First-principles data

When a (013)-oriented surface of AsRhTi (space group #62) is calculated with DFT (r2SCAN), the E$_{vac}$ − E$_{F}$ is 4.19 eV.
We ran DFT (r2SCAN) on a (170)-oriented surface of NaPb$_{2}$Rh (space group #63) and found that its E$_{surf}$ is 0.50 J/m^2.
We ran DFT (r2SCAN) on C$_{4}$CoSc$_{3}$ (space group #71) and found that its ρ$_{calc}$ is 4.54 g/cm^3, its E$_{compound}$ − E$_{competing}$ phases is -50 meV/atom, its crystal binding energy relative to isolated atoms is 6.44 eV/atom and its D(E$_{F}$) is 0.26 per eV per atom.
When CaCo$_{2}$Ge$_{2}$ (space group #139) is calculated with r2SCAN+DMFT at 600 K with a fixed double counting, paramagnetic, the band gap of the paramagnetic state from DMFT is 0.0 eV, the DMFT mass enhancement is 1.27, the electronic specific heat coefficient γ per formula unit from dynamical mean-field theory is 5.3 mJ/(mol K²), the max. local √⟨m_z²⟩ (DMFT) is 1.38 μB and the max. long-lived local moment m$_{z}$ (DMFT, PM phase) is 0.06 μB.